At the rev-vdW-DF2 level, the reaction Ta(cyclo[CCHCHCHCH])(Cp)* → Ta(Cp)* + cyclo[CCHCHCHCH]* on Si-terminated TaSi2(10-12) shows a d$_{TS}$(Ta-C), breaking bond of 2.93 Å, a magnitude of the imaginary vibrational wavenumber at the saddle point, slab kept rigid of 143 cm-1, a net adsorbate charge at the transition state from Bader analysis of -0.07 e and a ΔE$_{ZPE}$‡ for the forward reaction of -0.02 eV.
At the rev-vdW-DF2 level, the reaction Ta(C2H5)I4* + H* → TaI4* + C2H6* on Al-terminated Al3Ta(110) shows a d$_{TS}$(Ta-C), breaking bond of 2.55 Å, a C···H distance in the TS geometry (bond making) of 1.46 Å, a magnitude of the imaginary vibrational wavenumber at the saddle point, slab kept rigid of 877 cm-1, a net adsorbate charge at the transition state from Bader analysis of -1.84 e and a ΔE$_{ZPE}$‡ for the forward reaction of 0.04 eV.